amorphous indium gallium zinc oxide with an atomic ratio of In:Ga:Zn = 2:1:2, In atom (bonded to 5 O; to 6 O without the defect; 3.53 Å from the defect) at interstitial H (charge +1; as a hydroxyl; nearest metals Zn at 2.5 Å, In at 2.7 Å, Zn at 2.7 Å, In at 2.8 Å and In at 3.5 Å)
functional: DFT-r2SCAN
remark: not checked against measurements; a learned potential made the glass; includes a lasting rearrangement of the glass; without the cell's charged background, about 0.2 eV higher per unit of positive charge; with the core hole its sign may differ
initial-state In 1s binding-energy shift (relative to its element's mean in the defect-free film): 0.11 eV
initial-state In 1s binding-energy shift (relative to the same atom without the defect): -0.17 eV

amorphous indium gallium zinc oxide with an atomic ratio of In:Ga:Zn = 10:1:1, In atom (bonded to 5 O; 3.65 Å from the defect) at an O vacancy (charge 0; the missing O was bonded to 2 In, 1 Ga and 1 Zn; nearest metals In at 1.4 Å, Ga at 1.7 Å, In at 2.5 Å, Zn at 2.6 Å and In at 3.5 Å)
functional: DFT-r2SCAN
remark: not checked against measurements; a learned potential made the glass; with the core hole its sign may differ
initial-state In 1s binding-energy shift (relative to its element's mean in the defect-free film): 0.48 eV
initial-state In 1s binding-energy shift (relative to the same atom without the defect): -0.08 eV

amorphous In-Ga oxide (In:Ga = 2:1), In atom (bonded to 6 O; 3.99 Å from the defect) at an O vacancy (charge +2; the missing O was bonded to 3 In; nearest metals In at 2.2 Å, In at 2.3 Å, In at 2.5 Å, In at 3.4 Å and In at 3.4 Å)
functional: DFT-r2SCAN
remark: not checked against measurements; a learned potential made the glass; without the cell's charged background, about 0.2 eV higher per unit of positive charge; with the core hole its sign may differ
initial-state In 1s binding-energy shift (relative to its element's mean in the defect-free film): 0.41 eV
initial-state In 1s binding-energy shift (relative to the same atom without the defect): 0.04 eV

amorphous indium gallium zinc oxide with an atomic ratio of In:Ga:Zn = 5:1:3, In atom (bonded to 6 O; 3.71 Å from the defect) at interstitial H (charge -1; as H on metal; nearest metals Zn at 1.7 Å, In at 1.9 Å, In at 2.7 Å, In at 3.3 Å and Ga at 3.3 Å)
functional: DFT-r2SCAN
remark: not checked against measurements; a learned potential made the glass; usually not the lowest form at this charge; without the cell's charged background, about 0.2 eV higher per unit of positive charge; with the core hole its sign may differ
initial-state In 1s binding-energy shift (relative to its element's mean in the defect-free film): 0.22 eV
initial-state In 1s binding-energy shift (relative to the same atom without the defect): -0.23 eV

amorphous In-Zn oxide (In:Zn = 2:1), In atom (bonded to 5 O; 2.89 Å from the defect) at an O vacancy holding one H (charge +1; as H on metal; the missing O was bonded to 3 In and 1 Zn; nearest metals In at 2.3 Å, In at 2.4 Å, In at 2.4 Å, Zn at 2.7 Å and In at 2.9 Å)
functional: DFT-r2SCAN
remark: not checked against measurements; a learned potential made the glass; the structure isn't a minimum in HSE06; includes a lasting rearrangement of the glass; without the cell's charged background, about 0.2 eV higher per unit of positive charge; with the core hole its sign may differ
initial-state In 1s binding-energy shift (relative to its element's mean in the defect-free film): 0.09 eV
initial-state In 1s binding-energy shift (relative to the same atom without the defect): -0.28 eV

amorphous indium gallium zinc oxide with an atomic ratio of In:Ga:Zn = 1:2:1, In atom (bonded to 5 O; 3.77 Å from the defect) at an O vacancy with one H 3.9 Å away (charge -1; as H on metal; the missing O was bonded to 1 In, 2 Ga and 1 Zn; the metals nearest to the vacant site are Ga at 1.8 Å, In at 2.0 Å, In at 2.2 Å, Zn at 2.5 Å and In at 3.2 Å)
functional: DFT-r2SCAN
remark: not checked against measurements; a learned potential made the glass; the structure isn't a minimum in HSE06; metals trap two of the electrons, and in HSE06 such forms are almost never as stable as charge +1; without the cell's charged background, about 0.2 eV higher per unit of positive charge; with the core hole its sign may differ
initial-state In 1s binding-energy shift (relative to its element's mean in the defect-free film): -0.23 eV
initial-state In 1s binding-energy shift (relative to the same atom without the defect): -0.26 eV

amorphous indium gallium zinc oxide with an atomic ratio of In:Ga:Zn = 1:3:2, In atom (with a share of the trapped electrons; neighbours O at 2.07, 2.19 and 2.20 Å; nearest metal Ga at 2.54 Å; 2.72 Å from the defect) at interstitial H (charge -1; as a hydroxyl; nearest metals Ga at 2.4 Å, Ga at 2.7 Å, Ga at 2.7 Å, In at 2.7 Å and In at 2.8 Å)
functional: DFT-r2SCAN
remark: not checked against measurements; a learned potential made the glass; metals trap two of the electrons, and in HSE06 such forms are almost never as stable as charge +1; without the cell's charged background, about 0.2 eV higher per unit of positive charge; with the core hole its sign may differ
initial-state In 1s binding-energy shift (relative to its element's mean in the defect-free film): 0.34 eV
initial-state In 1s binding-energy shift (relative to the same atom without the defect): 0.36 eV

indium zinc oxide (amorphous, 5 In per 1 Zn), In atom (neighbours O at 2.06, 2.10, 2.14, 2.17 and 2.50 Å; nearest metal In at 3.15 Å; 2.62 Å from the defect) at interstitial H (charge +1; as a hydroxyl; nearest metals Zn at 2.4 Å, In at 2.6 Å, In at 2.7 Å, In at 3.0 Å and In at 3.1 Å)
functional: DFT-r2SCAN
remark: not checked against measurements; a learned potential made the glass; without the cell's charged background, about 0.2 eV higher per unit of positive charge; with the core hole its sign may differ
initial-state In 1s binding-energy shift (relative to its element's mean in the defect-free film): 0.28 eV
initial-state In 1s binding-energy shift (relative to the same atom without the defect): 0.64 eV

indium gallium oxide (amorphous, 1 In per 1 Ga), In atom (bonded to 6 O; 3.91 Å from the defect) at an O vacancy (charge 0; the missing O was bonded to 3 In and 1 Ga; nearest metals In at 1.7 Å, Ga at 1.8 Å, In at 2.2 Å, In at 2.6 Å and Ga at 3.0 Å)
functional: DFT-r2SCAN
remark: not checked against measurements; a learned potential made the glass; with the core hole its sign may differ
initial-state In 1s binding-energy shift (relative to its element's mean in the defect-free film): -0.36 eV
initial-state In 1s binding-energy shift (relative to the same atom without the defect): 0.15 eV

amorphous indium gallium zinc oxide with an atomic ratio of In:Ga:Zn = 2:1:3, In atom (bonded to 6 O; 3.38 Å from the defect) at an O vacancy holding two H (charge +2; as one H on metal and a hydroxyl; the missing O was bonded to 3 In and 1 Zn; nearest metals In at 2.0 Å, Zn at 2.3 Å, In at 2.4 Å, In at 2.8 Å and Zn at 2.8 Å)
functional: DFT-r2SCAN
remark: not checked against measurements; a learned potential made the glass; without the cell's charged background, about 0.2 eV higher per unit of positive charge; with the core hole its sign may differ
initial-state In 1s binding-energy shift (relative to its element's mean in the defect-free film): 0.09 eV
initial-state In 1s binding-energy shift (relative to the same atom without the defect): -0.02 eV

amorphous indium gallium zinc oxide with an atomic ratio of In:Ga:Zn = 2:1:1, In atom (bonded to 6 O; 3.99 Å from the defect) at an O vacancy holding one H (charge -1; as H on metal; the missing O was bonded to 2 In and 1 Ga; nearest metals In at 2.0 Å, In at 2.1 Å, Ga at 2.1 Å, Zn at 2.7 Å and Zn at 3.2 Å)
functional: DFT-r2SCAN
remark: not checked against measurements; a learned potential made the glass; it may ionize in a larger cell; metals trap two of the electrons, and in HSE06 such forms are almost never as stable as charge +1; without the cell's charged background, about 0.2 eV higher per unit of positive charge; with the core hole its sign may differ
initial-state In 1s binding-energy shift (relative to its element's mean in the defect-free film): -0.93 eV
initial-state In 1s binding-energy shift (relative to the same atom without the defect): -0.06 eV

amorphous indium gallium zinc oxide with an atomic ratio of In:Ga:Zn = 4:1:1, In atom (bonded to 5 O; 2.26 Å from the defect) at an O vacancy holding one H (charge +1; as H on metal; the missing O was bonded to 4 In; nearest metals In at 2.1 Å, In at 2.2 Å, In at 2.3 Å, In at 2.8 Å and In at 3.8 Å)
functional: DFT-r2SCAN
remark: not checked against measurements; a learned potential made the glass; without the cell's charged background, about 0.2 eV higher per unit of positive charge; with the core hole its sign may differ
initial-state In 1s binding-energy shift (relative to its element's mean in the defect-free film): 0.59 eV
initial-state In 1s binding-energy shift (relative to the same atom without the defect): 0.36 eV

amorphous In2O3, In atom (bonded to 6 O; to 5 O without the defect; 3.44 Å from the defect) at an O vacancy holding two H (charge +2; as one H on metal and a hydroxyl; the missing O was bonded to 3 In; nearest metals In at 2.2 Å, In at 2.3 Å, In at 2.4 Å, In at 3.2 Å and In at 3.2 Å)
functional: DFT-r2SCAN
remark: not checked against measurements; a learned potential made the glass; without the cell's charged background, about 0.2 eV higher per unit of positive charge; with the core hole its sign may differ
initial-state In 1s binding-energy shift (relative to its element's mean in the defect-free film): 0.24 eV
initial-state In 1s binding-energy shift (relative to the same atom without the defect): 0.05 eV

amorphous InGaZnO4 of low density (5.53 g/cm³), In atom (bonded to 5 O; 3.66 Å from the defect) at an O vacancy with one H 4.3 Å away (charge +1; as H on metal; the missing O was bonded to 3 Ga and 1 Zn; the metals nearest to the vacant site are Ga at 2.1 Å, Zn at 2.2 Å, Ga at 2.4 Å, Ga at 2.5 Å and Ga at 3.1 Å)
functional: DFT-r2SCAN
remark: not checked against measurements; a learned potential made the glass; the structure isn't a minimum in HSE06; without the cell's charged background, about 0.2 eV higher per unit of positive charge; with the core hole its sign may differ
initial-state In 1s binding-energy shift (relative to its element's mean in the defect-free film): 0.34 eV
initial-state In 1s binding-energy shift (relative to the same atom without the defect): 0.43 eV

amorphous In-Ga oxide (In:Ga = 3:1), In atom (neighbours O at 2.09, 2.18, 2.21, 2.34 and 2.43 Å; H at 1.74 Å; nearest metal Ga at 3.11 Å; 1.74 Å from the defect) at interstitial H (charge -1; as H on metal; nearest metals In at 1.7 Å, In at 2.1 Å, In at 2.9 Å, Ga at 3.0 Å and In at 3.6 Å)
functional: DFT-r2SCAN
remark: not checked against measurements; a learned potential made the glass; usually not the lowest form at this charge; includes a lasting rearrangement of the glass; without the cell's charged background, about 0.2 eV higher per unit of positive charge; with the core hole its sign may differ
initial-state In 1s binding-energy shift (relative to its element's mean in the defect-free film): 0.01 eV
initial-state In 1s binding-energy shift (relative to the same atom without the defect): 0.08 eV

indium zinc oxide (amorphous, 1 In per 3 Zn), In atom (bonded to 6 O; 3.52 Å from the defect) at an O vacancy (charge 0; the missing O was bonded to 2 In and 1 Zn; nearest metals Zn at 1.2 Å, In at 1.9 Å, In at 2.1 Å, Zn at 3.2 Å and Zn at 3.4 Å)
functional: DFT-r2SCAN
remark: not checked against measurements; a learned potential made the glass; with the core hole its sign may differ
initial-state In 1s binding-energy shift (relative to its element's mean in the defect-free film): 0.28 eV
initial-state In 1s binding-energy shift (relative to the same atom without the defect): 0.14 eV

amorphous In-Zn oxide (In:Zn = 1:2), In atom (bonded to 5 O; 3.64 Å from the defect) at interstitial H (charge +1; as a hydroxyl; nearest metals Zn at 2.3 Å, Zn at 2.4 Å, In at 2.5 Å, Zn at 2.5 Å and Zn at 2.6 Å)
functional: DFT-r2SCAN
remark: not checked against measurements; a learned potential made the glass; without the cell's charged background, about 0.2 eV higher per unit of positive charge; with the core hole its sign may differ
initial-state In 1s binding-energy shift (relative to its element's mean in the defect-free film): -0.20 eV
initial-state In 1s binding-energy shift (relative to the same atom without the defect): -0.06 eV

indium zinc oxide (amorphous, 1 In per 1 Zn), In atom (bonded to 5 O; 3.68 Å from the defect) at an O vacancy holding two H (charge 0; as two H on metals; the missing O was bonded to 2 In and 2 Zn; nearest metals Zn at 2.0 Å, In at 2.1 Å, Zn at 2.5 Å, In at 2.7 Å and In at 3.4 Å)
functional: DFT-r2SCAN
remark: not checked against measurements; a learned potential made the glass; the structure isn't a minimum in HSE06; with the core hole its sign may differ
initial-state In 1s binding-energy shift (relative to its element's mean in the defect-free film): -0.26 eV
initial-state In 1s binding-energy shift (relative to the same atom without the defect): -0.09 eV

amorphous indium gallium zinc oxide with an atomic ratio of In:Ga:Zn = 3:1:1, In atom (bonded to 6 O; 3.81 Å from the defect) at an O vacancy with one H 4.0 Å away (charge -1; as H on metal; the missing O was bonded to 2 In and 2 Zn; the metals nearest to the vacant site are Ga at 1.6 Å, In at 1.6 Å, Zn at 2.1 Å, Ga at 3.2 Å and Zn at 3.4 Å)
functional: DFT-r2SCAN
remark: not checked against measurements; a learned potential made the glass; it may ionize in a larger cell; metals trap two of the electrons, and in HSE06 such forms are almost never as stable as charge +1; without the cell's charged background, about 0.2 eV higher per unit of positive charge; with the core hole its sign may differ
initial-state In 1s binding-energy shift (relative to its element's mean in the defect-free film): -0.11 eV
initial-state In 1s binding-energy shift (relative to the same atom without the defect): -0.03 eV

amorphous indium gallium zinc oxide with an atomic ratio of In:Ga:Zn = 2:3:1, In atom (with a share of the trapped electrons; neighbours O at 2.12, 2.18, 2.21 and 2.23 Å; nearest metal Ga at 2.61 Å; 1.56 Å from the defect) at an O vacancy with one H 4.2 Å away (charge -1; as H on metal; the missing O was bonded to 2 In and 2 Ga; the metals nearest to the vacant site are In at 1.6 Å, Zn at 1.8 Å, Ga at 1.9 Å, Ga at 3.1 Å and Ga at 3.6 Å)
functional: DFT-r2SCAN
remark: not checked against measurements; a learned potential made the glass; it may ionize in a larger cell; metals trap two of the electrons, and in HSE06 such forms are almost never as stable as charge +1; without the cell's charged background, about 0.2 eV higher per unit of positive charge; with the core hole its sign may differ
initial-state In 1s binding-energy shift (relative to its element's mean in the defect-free film): -0.17 eV
initial-state In 1s binding-energy shift (relative to the same atom without the defect): -0.10 eV

indium zinc oxide (amorphous, 1 In per 5 Zn), In atom (bonded to 5 O; 2.94 Å from the defect) at an O vacancy (charge 0; the missing O was bonded to 2 In and 2 Zn; nearest metals Zn at 1.7 Å, In at 1.9 Å, In at 2.3 Å, Zn at 2.3 Å and Zn at 2.9 Å)
functional: DFT-r2SCAN
remark: not checked against measurements; a learned potential made the glass; it may ionize in a larger cell; with the core hole its sign may differ
initial-state In 1s binding-energy shift (relative to its element's mean in the defect-free film): 0.32 eV
initial-state In 1s binding-energy shift (relative to the same atom without the defect): 0.06 eV

amorphous indium gallium zinc oxide with an atomic ratio of In:Ga:Zn = 3:2:1, In atom (bonded to 6 O; 3.98 Å from the defect) at an O vacancy holding one H (charge +1; as H on metal; the missing O was bonded to 1 In, 1 Ga and 2 Zn; nearest metals Ga at 1.9 Å, Zn at 2.3 Å, In at 2.5 Å, Zn at 2.6 Å and Ga at 3.2 Å)
functional: DFT-r2SCAN
remark: not checked against measurements; a learned potential made the glass; includes a lasting rearrangement of the glass; without the cell's charged background, about 0.2 eV higher per unit of positive charge; with the core hole its sign may differ
initial-state In 1s binding-energy shift (relative to its element's mean in the defect-free film): -0.03 eV
initial-state In 1s binding-energy shift (relative to the same atom without the defect): -0.36 eV

amorphous indium gallium zinc oxide with an atomic ratio of In:Ga:Zn = 1:4:1, In atom (bonded to 6 O; 3.55 Å from the defect) at an O vacancy holding one H (charge -1; as H on metal; the missing O was bonded to 1 In and 2 Ga; nearest metals Ga at 1.8 Å, Ga at 2.0 Å, In at 2.5 Å, Zn at 3.3 Å and Ga at 3.4 Å)
functional: DFT-r2SCAN
remark: not checked against measurements; a learned potential made the glass; it may ionize in a larger cell; metals trap two of the electrons, and in HSE06 such forms are almost never as stable as charge +1; without the cell's charged background, about 0.2 eV higher per unit of positive charge; with the core hole its sign may differ
initial-state In 1s binding-energy shift (relative to its element's mean in the defect-free film): -0.12 eV
initial-state In 1s binding-energy shift (relative to the same atom without the defect): 0.14 eV